anatase-type ZrO2 [I41/amd], (110) surface, 7.1 Å film / PW91 (remark: doubtful: it includes the strain energy of another functional's geometry) / surface energy: 1.54 J/m2; vs measured: ZrO2 (phase not stated): mean surface energy = 0.6 J/m²
NiFe(10-10) [R-3m], film thickness 4.3 Å / LDA (remark: doubtful: it includes the strain energy of another functional's geometry) / surface energy: 3.15 J/m2
L10 MnGa(1 1 0), film thickness 5.7 Å / PBE (remark: doubtful: it includes the strain energy of another functional's geometry) / surface energy: 1.39 J/m2
ordered Hg0.5Zn0.5Se(11-20) [P3m1], film thickness 8.3 Å / PBE (remark: doubtful: it includes the strain energy of another functional's geometry) / surface energy: 0.11 J/m2
HfWO4(0 1 0) [Cmmm], film thickness 3.5 Å / CHGNet 0.3.0 (machine-learned potential) / surface energy: 1.13 J/m2
MnBi [P63/mmc], (10-10) surface, 3.7 Å film / PBE / surface energy: 0.59 J/m2
MgTiAgTl(1 1 0) [F-43m], film thickness 12.0 Å / r2SCAN / surface energy: 0.90 J/m2
ZrWC2(11-20) [P-6m2], film thickness 9.3 Å / WC (remark: doubtful: it includes the strain energy of another functional's geometry) / surface energy: 3.56 J/m2
Hf2CN [Pmmn], (010) surface, 9.2 Å film / PBE / surface energy: 1.58 J/m2
Be2BiI(11-20) [P3m1], film thickness 10.3 Å / PBE (remark: doubtful: it includes the strain energy of another functional's geometry) / surface energy: -0.06 J/m2
NbW4 [I4/mmm], (110) surface, 9.0 Å film / r2SCAN / surface energy: 3.29 J/m2
CdSnMoO6(11-20) [P312], film thickness 10.7 Å / PBE / surface energy: 0.73 J/m2
MgCd2Te3(11-20) [P3m1], film thickness 7.0 Å / PBE / surface energy: 0.26 J/m2
NiCu2(0 1 0) [Immm], film thickness 9.0 Å / PBE / surface energy: 1.74 J/m2
SiO2(0 1 0) [Cc], film thickness 13.2 Å / BLYP+D3(BJ) (remark: doubtful: it includes the strain energy of another functional's geometry) / surface energy: 1.87 J/m2; vs measured: SiO2 (amorphous): mean surface energy = 0.26 J/m² (296 K, total surface energy, anhydrous, heat of solution)
ordered GaP0.25As0.75(0 1 0) [Cm], film thickness 8.0 Å / PBE / surface energy: 0.58 J/m2
δ-AuSn(10-10) [P6_3/mmc], film thickness 15.0 Å / PBEsol / surface energy: 0.69 J/m2
VNbN2(11-20) [P-6m2], film thickness 8.5 Å / PBEsol / surface energy: 3.14 J/m2
Ga3As2Sb(1 0 0) [I-4m2], film thickness 8.2 Å / PBEsol / surface energy: 0.61 J/m2
TaWMo(1 0 0) [Fmm2], film thickness 6.4 Å / PET-OMat-S (machine-learned potential) / surface energy: 3.36 J/m2
Nb2SiC(1 1 0) [P4/mmm], film thickness 7.3 Å / PBE / surface energy: 0.45 J/m2
Sn2ZnO3(1 0 0) [C2/m], film thickness 8.9 Å / LDA (remark: doubtful: it includes the strain energy of another functional's geometry) / surface energy: 0.58 J/m2
Al5GaSb6(0 1 0) [Cm], film thickness 13.2 Å / SevenNet-l3i5 (machine-learned potential) / surface energy: 0.48 J/m2
ordered W0.5Mo0.5Ge0.5Si1.5(0 1 0) [Amm2], film thickness 4.6 Å / r2SCAN / surface energy: 2.11 J/m2